First-principles data

Task: estimate the PBEsol ΔSCF on HSE06 geometries result for an O atom (bonded to 1 Si at 1.68 Å and 2 Al at 1.84 to 2.10 Å; 1.8 Å from the defect's centre; 1.2 Å into the amorphous Al2O3 from the interface) at an O vacancy (charge 0; 0.2 Å into the amorphous Al2O3 from the interface) in a stack of (001)Si/Al2O3 structure (remark: atoms' shifts narrowly missed their lab check; one small model of the interface; includes a wider rearrangement of the stack).
Answer: O 1s core-level shift with respect to the mean binding energy in the interior of a-Al2O3 without the defect -0.23 eV, initial-state (IS) core-level shift ΔE_IS of O 1s, with the mean binding energy inside the defect-free amorphous Al2O3 taken as zero 0.64 eV and core-hole screening part of the oxygen 1s XPS peak shift from the mean position inside the defect-free amorphous Al2O3 layer -0.87 eV

Q: What does RPBE give for the Σ19 (532)[-111] STGB in fcc Ir (remark: the same calculation in r2SCAN missed its lab check)?
A: The E_GB is 1.440 J/m^2.